Computed values

HSEsol predicts that MoRhAl in Imm2 (lattice parameters set to MoRhCu values) has an electronic density of states near the Fermi level (within about 0.2 eV) of 0.479 states/eV per atom and an avg. Fermi velocity vF of 4.943 10⁵ m/s.